## orthorhombic tantalum pentoxide (Ta2O5) (space group Pmm2), -2% biaxial strain in the (001) plane
r2SCAN+rVV10 results
average electron effective mass: 0.60 m_e

## trigonal AlInCu2O4 (space group P-3m1)
rSCAN results
average electron effective mass: 0.55 m_e

## orthorhombic TaSbO5 (space group Amm2), -1.6% uniaxial strain along [010]
DFT (PBEsol) results
average electron effective mass: 0.47 m_e

## orthorhombic Ga3PAsSb (space group Imm2)
WC results
remark: doubtful: the gap is so narrow that the bands may be inverted
average electron effective mass: 0.02 m_e

## hexagonal NbInC2 (space group P63mc), -1.5% biaxial strain in the (0001) plane
DFT (PBEsol) results
average electron effective mass: 0.43 m_e

## tetragonal lead zirconate (PbZrO3) (space group P4mm), +1% biaxial strain in the (001) plane
PW91 results
average electron effective mass: 0.34 m_e

## trigonal ordered WS1.5Se0.5 (space group P3m1)
DFT (PBE) results
average electron effective mass: 0.50 m_e

## Tl4Au6S5 (space group P31m)
DFT (PBE) results
average electron effective mass: 0.29 m_e